Calculated properties

1. rhombohedral Tl$_{3}$KCs$_{4}$Br$_{8}$ in R-3m, rhombohedral: r²SCAN+rVV10 theoretical bandgap energy 3.7 eV
2. hexagonal Sn$_{3}$PdSr$_{3}$Ge$_{2}$ in P-62m, hexagonal: DFT (r2SCAN) theoretical bandgap energy 0.0 eV
3. monoclinic PuAg$_{2}$Cl$_{6}$ in P2$_{1}$/c, monoclinic: r²SCAN+rVV10 theoretical bandgap energy 0.4 eV
4. NdYI6 in C2: hybrid DFT (HSE06) (remark: 4f levels left out) theoretical bandgap energy 3.4 eV